Calculated properties

r2SCAN+D3(BJ) gives TaPt3Se6Te2 in P3m1 (remark: doubtful: it includes the strain energy of another functional's geometry) a ΔEf of -0.49 eV atom⁻¹.